trigonal NiCrSb₂ (P3̄m1) was studied in DFT (r2SCAN), where its E_f equals -0.16 eV per atom.
Cs4PbMnTe4 (I222) was studied in DFT-PBE, where its calculated direct gap E_g^dir equals 1.79 eV.
Within DFT-PBE, monoclinic Gd₂Cl₃ (C2/m) is found to have a total magnetic moment per atom of 0.00 μB per atom.
NaLiMnO2 (I212121) was studied in DFT-PBEsol, where its E_f equals -1.37 eV per atom.
triclinic AgRb₂BSe₄ (P1̄) was studied in r2SCAN+rVV10, where its density equals 4.21 g/cm³ and its cohesive energy per atom equals 3.41 eV per atom.
Within r2SCAN+rVV10, CsPbAs (P3m1) is found to have a total magnetic moment per atom of 0.00 μB per atom.
cubic IrPSe (P2₁3) was studied in DD-r2SCANH with spin-orbit coupling, where its difference between the lowest direct and fundamental band gaps (E_dir − E_g) in DD-r2SCANH equals 0.71 eV.
monoclinic CoNaCs₂As₂ (C2/m) was studied in DFT (r2SCAN), where its E_f equals -0.39 eV per atom.